Simulation summary

At the PW6B95-D3(BJ)//ωB97X-D3(BJ) level, the reactant complex of the gas-phase oxidative addition Ru(cod)(CO)2 + CH3CH2I → Ru(C2H5)(cod)I(CO)2 (singlet; cod: 1,5-cyclooctadiene) (remark: not checked against measurements) shows an enthalpy at 298 K relative to the separated reactants of -61.7 kJ/mol.

At the PW6B95-D3(BJ)//ωB97X-D3(BJ) level, an intermediate of the gas-phase ligand exchange Ni(CH2CHCH2)Cp + SiF4 → NiCpF + SiF3CH2CHCH2 (2S+1 = 1, both reactant-side and product-side bonds present) (remark: not checked against measurements) shows an enthalpy at 298 K relative to the separated reactants of 58.5 kJ/mol.

According to ωB97M-V//ωB97X-D3(BJ) (ωB97X-V for some structures), the product complex of the vapor-phase ligand redistribution MoH2Cl3 + AlH3 → MoH3Cl2 + AlH2Cl (spin-1/2 state) (remark: not checked against measurements) has an enthalpy at 298 K relative to the separated reactants of -200.8 kJ/mol.

At the PW6B95-D3(BJ)//ωB97X-D3(BJ) level, the reactant complex of the gas-phase protolysis TaH(NH2)2Cp2 + NH3 → Ta(NH2)3Cp2 + H2 (singlet) (remark: not checked against measurements) shows an enthalpy at 298 K relative to the separated reactants of -5.3 kJ/mol.

According to r2SCAN-D4//ωB97X-D3(BJ), the product complex of the gas-phase protolysis Sc(N(CH3)2)3 + N2H4 → Sc(N(CH3)2)2(NH2NH) + HN(CH3)2 (S = 0) (remark: not checked against measurements) has an enthalpy at 298 K relative to the separated reactants of -158.7 kJ/mol.

According to r2SCAN-D4//ωB97X-D3(BJ), the reactant complex of the gas-phase protolysis Ir(hfac)(CO)2 + HCOOH → Ir(HCOO)(CO)2 + Hhfac (singlet; Hhfac: hexafluoroacetylacetone (enol), hfac: hexafluoroacetylacetonate) (remark: not checked against measurements) has an enthalpy at 298 K relative to the separated reactants of 0.4 kJ/mol.

At the ωB97M-V//ωB97X-D3(BJ) level, the precursor complex in the gas-phase ligand metathesis of ReCl5 with Al(CH3)3 giving Re(CH3)Cl4 and Al(CH3)2Cl (2S+1 = 3) (remark: not checked against measurements; strong spin-orbit coupling is left out) shows an enthalpy at 298 K relative to the separated reactants of -34.9 kJ/mol.

According to PW6B95-D3(BJ)//ωB97X-D3(BJ), the precursor complex in the gas-phase ligand metathesis of Ti(CH3)2I2 with Al(CH3)3 giving Ti(CH3)3I and Al(CH3)2I (S = 0) (remark: not checked against measurements) has an enthalpy at 298 K relative to the separated reactants of -31.1 kJ/mol.

According to ωB97M-V//ωB97X-D3(BJ), the reactant complex of the gas-phase ligand exchange Ni(CH2CHCH2)Cp + Al(N(CH3)2)3 → Ni(N(CH3)2)Cp + Al(CH2CHCH2)(N(CH3)2)2 (S = 0) (remark: not checked against measurements) has an enthalpy at 298 K relative to the separated reactants of -32.8 kJ/mol.

According to r2SCAN-D4//ωB97X-D3(BJ), the product complex of the gas-phase ligand exchange V(N(CH3)2)4 + AlH3 → VH(N(CH3)2)3 + AlH2(N(CH3)2) (spin-1/2 state) (remark: not checked against measurements) has an enthalpy at 298 K relative to the separated reactants of -130.0 kJ/mol.

According to ωB97M-V//ωB97X-D3(BJ), the reactant complex of the gas-phase reaction Hf(CH3)2Cp2 + Si(OH)(OSiH3)3 → Hf(CH3)2Cp(OH) + Si(OSiH3)3(cyclo[CHCHCHCHCH]) (singlet; second reactant: a molecular model of a lone silanol; surface modeled: silica) (remark: not checked against measurements) has an enthalpy at 298 K relative to the separated reactants of -31.8 kJ/mol.

At the ωB97M-V//ωB97X-D3(BJ) level, the product complex of the gas-phase ligand exchange Zr(N(CH3)2)4 + Al(CH3)3 → Zr(N(CH3)2)3(CH3) + Al(N(CH3)2)(CH3)2 (S = 0) (remark: not checked against measurements) shows an enthalpy at 298 K relative to the separated reactants of -157.1 kJ/mol.

According to ωB97M-V//ωB97X-D3(BJ), the reactant complex of the gas-phase abstraction Ru(cod)(CO)3 + H → Ru(cyclo[CH2CH2CHCHCH2CHCHCH])(CO)3 + H2 (doublet; cod: 1,5-cyclooctadiene) (remark: not checked against measurements) has an enthalpy at 298 K relative to the separated reactants of -107.0 kJ/mol.

According to r2SCAN-D4//ωB97X-D3(BJ), the reactant complex of the gas-phase abstraction GeH4 + O → GeH3 + OH (triplet) (remark: not checked against measurements) has an enthalpy at 298 K relative to the separated reactants of -4.1 kJ/mol.

At the ωB97M-V//ωB97X-D3(BJ) level, the reactant complex of the gas-phase oxidative addition Ru(CH3)Cp(CO) + HBr → RuH(CH3)CpBr(CO) (S = 0) (remark: not checked against measurements) shows an enthalpy at 298 K relative to the separated reactants of -56.4 kJ/mol.

At the PW6B95-D3(BJ)//ωB97X-D3(BJ) level, the reactant complex of the gas-phase abstraction Ti(CH3CH(CH3)O)4 + H → Ti(CH3CH(CH3)O)3(CH3C(CH3)O) + H2 (spin-1/2 state) (remark: not checked against measurements) shows an enthalpy at 298 K relative to the separated reactants of -1.6 kJ/mol.

According to PW6B95-D3(BJ)//ωB97X-D3(BJ), the reactant complex of the gas-phase ligand exchange Ti(CH3)2CpCl + Al(CH3)3 → Ti(CH3)3Cp + Al(CH3)2Cl (S = 0) (remark: not checked against measurements) has an enthalpy at 298 K relative to the separated reactants of -45.0 kJ/mol.

According to r2SCAN-D4//ωB97X-D3(BJ), the reactant complex of the gas-phase ligand exchange Sc(CH3)2Cl + Al(CH3)3 → Sc(CH3)3 + Al(CH3)2Cl (singlet) (remark: not checked against measurements) has an enthalpy at 298 K relative to the separated reactants of -182.8 kJ/mol.

At the PW6B95-D3(BJ)//ωB97X-D3(BJ) level, the product complex of the gas-phase ligand exchange WBr5 + Al(CH3)3 → W(CH3)Br4 + Al(CH3)2Br (doublet) (remark: not checked against measurements; strong spin-orbit coupling is left out) shows an enthalpy at 298 K relative to the separated reactants of -149.6 kJ/mol.

According to ωB97M-V//ωB97X-D3(BJ), the entrance-channel complex of the gas-phase RhF6 + CH3OH → Rh(CH3O)F5 + HF protolysis (quartet spin state) (remark: not checked against measurements) has an enthalpy at 298 K relative to the separated reactants of -156.1 kJ/mol.

According to PW6B95-D3(BJ)//ωB97X-D3(BJ), the reactant complex of the gas-phase ligand exchange Ru(Me-amd)2(CO)2 + AlCl3 → Ru(Me-amd)Cl(CO)2 + Al(Me-amd)Cl2 (singlet; Me-amd: N,N'-dimethylacetamidinate) (remark: not checked against measurements) has an enthalpy at 298 K relative to the separated reactants of -173.3 kJ/mol.

According to r2SCAN-D4//ωB97X-D3(BJ), an intermediate of the gas-phase oxidative addition Pt(CH3)2 + SiHCl3 → PtH(SiCl3)(CH3)2 (singlet, with both the old and the new bonds) (remark: not checked against measurements) has an enthalpy at 298 K relative to the separated reactants of -112.4 kJ/mol.

At the PBE0-D3(BJ)//ωB97X-D3(BJ) level, the pre-reaction complex of the gas-phase silylation ScBr3 + Si2Cl6 → Sc(SiCl3)Br2 + SiBrCl3 (S = 0) (remark: not checked against measurements) shows an enthalpy at 298 K relative to the separated reactants of -58.2 kJ/mol.

According to r2SCAN-D4//ωB97X-D3(BJ), the reactant complex of the gas-phase protolysis YCl3 + CH3OH → Y(CH3O)Cl2 + HCl (singlet) (remark: not checked against measurements) has an enthalpy at 298 K relative to the separated reactants of -128.2 kJ/mol.

At the PBE0-D3(BJ)//ωB97X-D3(BJ) level, the reactant complex of the gas-phase ligand exchange Ni(dmap)2 + AlH3 → NiH(dmap) + AlH2(dmap) (singlet; dmap: 1-dimethylamino-2-propoxide) (remark: not checked against measurements; spin-contaminated) shows an enthalpy at 298 K relative to the separated reactants of -172.4 kJ/mol.

According to ωB97M-V//ωB97X-D3(BJ), the entrance-channel complex of the gas-phase MoCl3F2 + HF → MoCl2F3 + HCl protolysis (spin-1/2 state) (remark: not checked against measurements) has an enthalpy at 298 K relative to the separated reactants of -38.7 kJ/mol.

According to PBE0-D3(BJ)//ωB97X-D3(BJ), the reactant complex of the gas-phase addition Mo((CH3)3CN)2Cl2 + BH3 → MoH(BH2NC(CH3)3)((CH3)3CN)Cl2 (S = 0) (remark: not checked against measurements) has an enthalpy at 298 K relative to the separated reactants of -85.7 kJ/mol.

At the r2SCAN-D4//ωB97X-D3(BJ) level, the product complex of the gas-phase abstraction Co(acac)2 + NH2 → Co(CH3C(O)CHC(CH2)O)(acac) + NH3 (quintet; acac: acetylacetonate) (remark: not checked against measurements) shows an enthalpy at 298 K relative to the separated reactants of -92.2 kJ/mol.

At the r2SCAN-D4//ωB97X-D3(BJ) level, the reactant complex of the gas-phase oxidative addition Ru(CH3)Cp(CO) + CH3OH → RuH(CH3O)(CH3)Cp(CO) (S = 0) (remark: not checked against measurements) shows an enthalpy at 298 K relative to the separated reactants of -77.4 kJ/mol.

At the PW6B95-D3(BJ)//ωB97X-D3(BJ) level, the reactant complex of the gas-phase oxidative addition Rh(acac) + H2S → RhH(acac)(SH) (triplet; acac: acetylacetonate) (remark: not checked against measurements; a ground state's spin is unsure) shows an enthalpy at 298 K relative to the separated reactants of -99.2 kJ/mol.

According to ωB97M-V//ωB97X-D3(BJ), the reactant complex of the gas-phase abstraction Ni(tmeda)Cl2 + Cl → Ni(CH3N(CH2)CH2CH2N(CH3)CH3)Cl2 + HCl (doublet; tmeda: tetramethylethylenediamine) (remark: not checked against measurements; spin-contaminated) has an enthalpy at 298 K relative to the separated reactants of -76.7 kJ/mol.

At the PBE0-D3(BJ)//ωB97X-D3(BJ) level, an intermediate in the gas-phase ligand-exchange reaction TaF5 + In(CH3)3 → Ta(CH3)F4 + In(CH3)2F (2S+1 = 1, both reactant-side and product-side bonds present) (remark: not checked against measurements) shows an enthalpy at 298 K relative to the separated reactants of -65.3 kJ/mol.